First-principles data

We ran RPBE on intragranular diffusion of Ag in bulk Cu (remark: the same calculation in r2SCAN missed its lab check) and found that its migration barrier of the pair of substitutional Ag and a vacancy on Cu sites is 0.69 eV.